Crystal  Case  Method  Remark  Shortest adsorbate-to-substrate Si–Co bond distance [Å]  Shortest Si-Si bond length at the adsorbate/surface interface [Å]  Shortest adsorbate-to-substrate H–Co bond distance [Å]  Length of the longest Si-H bond within the adsorbed species [Å]  Intramolecular Si–I bond length of the adsorbed species [Å]
SiH2I_ad on the CoSi(100) facet terminated by both Co and Si and already bearing Cl adatoms at an areal density of 8.5 nm⁻²  surface cell area 1.17 nm²  rev-vdW-DF2  the surface itself rearranges; the layer rearranges into a higher form than its reference, and a lower one may exist  2.29  2.74  1.58  1.69  2.50